Calculated properties

r2SCAN+rVV10 with HSE06 band edges run on Tl₃VSe₄ (space group I4̄3m), Br incorporated on the Se sublattice (Br_Se) finished: zero-phonon line for hole capture in charge state 0 = 1.40 eV, structural relaxation energy after a defect of charge 0 captures a hole = 0.31 eV, ⟨ħω⟩ (h⁺ capture, initial q = 0) = 23 meV, lower bound on the HR factor for hole capture at charge 0 = 13.6, classical NMP hole-capture barrier (initial charge state 0) = 0.94 eV, luminescence peak if a centre of charge 0 captures a hole radiatively = 1.09 eV
HSE06 run on ZnO, zinc–oxygen divacancy (VZn–VO) finished: Eb for (V_O-V_Zn) (q = +2) formed from V_O (q = +2) + V_Zn (q = 0) (isolated defects minus complex) = 1.35 eV, Eb for (V_O-V_Zn) (q = +1) formed from V_O (q = +2) + V_Zn (q = -1) (isolated defects minus complex) = 2.06 eV, Eb for (V_O-V_Zn) (q = 0) formed from V_O (q = +2) + V_Zn (q = -2) (isolated defects minus complex) = 2.71 eV